First-principles data

| formula | symmetry | system | theory | remark | result |
|---|---|---|---|---|---|
| trigonal Hf1 N4 Nb2 Zr1 | P3m1 | (112̄0) surface, 4.6 Å slab | r²SCAN+D3(BJ)-ATM | - | electronic density of states near the Fermi level (within about 0.2 eV) 0.579 states/eV per atom |
| trigonal Ba3 Mg1 Nb1 O9 Ta1 | P3m1 | neutral interstitial Nb, 30-atom simulation cell | DFT (PBEsol) | doubtful: the moment doesn't fit the electron count, so bands are partly filled on this k-mesh | net magnetic moment of the simulation cell (spin only) 2.52 μB; largest local spin magnetic moment μ_spin 0.974 μB |
| NaO2Cl | C2/c | Br substituting for Cl, 1 in 6 | DFT (r2SCAN) | - | energy of substitution 0.17 eV |
| Ta2W | - | (001) film, about 10 Å thick, with Nb for the outermost Ta | HSEsol | - | calculated band-gap energy 0.00 eV |
| Ca3Ni4In4 | - | (001) film, about 8 Å thick (on the ordered crystal's own axes), with Ga for the outermost In | hybrid DFT (HSE06) | doubtful | WF 3.99 eV |
| hexagonal Ca1 In1 Pt2 | P6₃/mmc | - | hybrid DFT (HSE06) | - | calculated band-gap energy 0.00 eV |
| monoclinic Cu1 Se2 Y1 | P2₁/c | Y-site Hf, substitution level 1/8 | hybrid DFT (HSE06) | doubtful: it includes the strain energy of another functional's geometry | energy of substitution 3.16 eV |
| cubic Li1 Pd1 Sc1 Sn1 | F4̄3m | neutral antisite Sc on the Li sublattice, 32-atom simulation cell | DFT (r2SCAN) | - | net magnetic moment of the simulation cell (spin only) 1.986 μB; largest local spin magnetic moment μ_spin 0.680 μB |